Computed values

With HSE06, we obtain for monoclinic Br3Ca2O2 [C2/m, no. 12] a volume of 26.5 Å3/atom.